Simulation summary

Ni2As [P4/nmm] was studied in PET-OMat-S (machine-learned potential), where its lowest optical-branch frequency at the BZ center (negative for an imaginary mode) equals 66.98 cm⁻¹.

TiNb5 [P-6m2] was studied in HSE (remark: doubtful: the cell and its end members may not have kept one structure), where its mixing enthalpy (reference states: Ti and Nb, both in space group P6/mmm) equals 20.07 meV atom⁻¹.

AgAlIn2 [Amm2] was studied in GGA-PBEsol (remark: without LO-TO splitting), where its ω_max(Γ) equals 267 cm⁻¹.

Within PET-OMAD-S (machine-learned potential), orthorhombic SrCa₂Ga₄ [Immm, No. 71] ((001)-plane biaxial strain: +3.6%) is found to have a ΔE vs. the undeformed cell of 14.72 meV atom⁻¹ and an average in-plane stress (σxx + σyy)/2 (tensile > 0) of 2.478 GPa.

LiRhPdZn [F-43m] was studied in HSE, where its lowest optical-branch frequency at the BZ center (negative for an imaginary mode) equals 164.3 cm⁻¹.

orthorhombic BiMoN₃ [Pmc2₁, No. 26] was studied in r2SCANh, where its calculated smallest direct gap equals 1.745 eV.

Within r²SCAN, rhombohedral ordered Mg₀.₄Zn₀.₆O [R3̄m, No. 166] is found to have a cell parameter a of 3.005 Å, a cell length c of 36.67 Å, a density ρ of 5.641 g/cm3 and a mean nearest-neighbour distance of 2.113 Å.

Within HSE03, rhombohedral CsLaIn₂I₆ [R3, No. 146] ((0001)-plane biaxial strain: +0.8%) is found to have a calculated energy band gap of 2.86 eV.

tetragonal K₃In₂Br₅ [I4/mmm, No. 139] (shear strain of +3.38% between the [110] and [001] directions) was studied in PET-OMat-S (machine-learned potential), where its ΔE vs. the undeformed cell equals 0.592 meV atom⁻¹ and its shearing stress (τ) equals 0.151 GPa.

Within PET-OMAD-S (machine-learned potential), hexagonal Al₄SiC₄ (+1.5% equibiaxial strain in (0001), other strain components zero) is found to have a ΔE vs. the undeformed cell of 7.132 meV atom⁻¹ and an average in-plane stress (σxx + σyy)/2 (tensile > 0) of 6.575 GPa.

Within HSE, tetragonal AcCuOTe [P4/nmm, No. 129] is found to have a calculated energy band gap of 2.20 eV.

Within BLYP, monoclinic CsK₃Zn₂Se₄ [Cm, No. 8] is found to have an electron effective mass of 0.25 m₀.

Within HSE, monoclinic CsAuAlF₆ [C2, No. 5] is found to have an E_f of -2.50 eV per atom.

Within HSE, tetragonal YInOSe₂ [P4/nmm, No. 129] is found to have a calculated energy band gap of 1.65 eV.

monoclinic HfTa₃Rh₄ [Cm, No. 8] ((001)-plane biaxial strain: +0.8%) was studied in HSE, where its calculated energy band gap equals 0.00 eV.

tetragonal Hf₃NbRu₂ [I4̄m2, No. 119] was studied in GGA-PBEsol, where its mean density of states in a window of roughly ±0.4 eV centred on EF equals 0.715 states/eV per atom, its modulus of rigidity (Hill average) equals 77.13 GPa, its Hill-averaged Young's modulus equals 201.9 GPa, its maximum zone-centre vibrational frequency of the computational cell equals 218.1 cm⁻¹, its Poisson's ratio νH in the Hill approximation equals 0.309 and its polycrystalline longitudinal sound velocity equals 4.612 km/s.